compound, space group, theory, result
Li2MgTiO4, I-4m2, hybrid DFT (HSE06), computed smallest direct gap 3.598 eV
LuScMn4C4, F222, HSE12s, volume 10.6 Å³/atom